LAK on r2SCAN geometries run on low-density amorphous InGaZnO4 (4.75 g/cm³), In atom (bonded to 4 O at 2.01 to 2.10 Å), defect-free, quenched sample 2 (remark: such values missed their lab check, which had only other elements; a learned potential made the glass) finished: C_Q(¹¹⁵In) = -112 MHz